Computed values

HfZr4N5 (I4/m), neutral N vacancy (next to 1 Hf and 5 Zr), 30-atom cell, from the pure elements; DFT (PBEsol); formation enthalpy: 3.49 eV
CdCl8Li4Na2 (I4/mmm, #139), neutral chlorine on the lithium site, 30-atom cell, μ_i = μ_i(pure element); DFT (PBE) (remark: doubtful: the cell, or its vacuum, may be too small for this result); formation enthalpy: 3.88 eV